crystal & system & functional & remark & result \\
\hline
gaseous ZnEt(nBu) & name: butyl(ethyl)zinc & G0W0@ωB97X-D3(BJ)//ωB97X-D3(BJ) & not checked against measurements & BE of occupied level 8 (levels counted from the highest, degeneracies grouped) 14.2 eV; BE of occupied level 9 (levels counted from the highest, degeneracies grouped) 14.6 eV; BE of occupied level 10 (levels counted from the highest, degeneracies grouped) 14.8 eV; BE of occupied level 11 (levels counted from the highest, degeneracies grouped) 15.9 eV; BE of occupied level 12 (levels counted from the highest, degeneracies grouped) 16.3 eV; BE of occupied level 13 (levels counted from the highest, degeneracies grouped) 16.4 eV \\
gaseous GaF3(CO) & name: carbonyltrifluorogallium & G0W0@ωB97X-D3(BJ)//ωB97X-D3(BJ) & not checked against measurements & BE of occupied level 8 (levels counted from the highest, degeneracies grouped) 28.3 eV; BE of occupied level 9 (levels counted from the highest, degeneracies grouped) 36.1 eV; BE of occupied level 10 (levels counted from the highest, degeneracies grouped) 38.0 eV \\